First-principles data

Q: What does r²SCAN give for the polar Pca2₁ phase of Hf0.5Zr0.5O2 with 3.12 cat.% Ge and 3.12 cat.% Ce (stress-free, one quasi-random Hf15Zr15GeCeO64 cell, uniform polarization reversal through the tetragonal structure) (remark: the same calculation in r2SCAN+rVV10 missed its lab check; real films switch at far lower fields)?
A: The forward intrinsic coercive field (maximum-slope estimate from the switching path) is 10.6 MV/cm and the Ec (intrinsic, max. path slope, backward) is 9.2 MV/cm.

Task: estimate the LDA result for polar Pca2₁ ZrO2 containing La on 6.25% of cation sites together with compensating O-site vacancies on 1.56% of O sites ((111) film at -2% biaxial strain, one quasi-random Zr30La2O63 cell, uniform polarization reversal with oxygen crossing the cation planes, through Pbcm) (remark: the same calculation in r2SCAN+rVV10 missed its lab check; real films switch at far lower fields).
Answer: forward intrinsic coercive field (maximum-slope estimate from the switching path) 13.3 MV/cm and Ec (intrinsic, max. path slope, backward) 13.2 MV/cm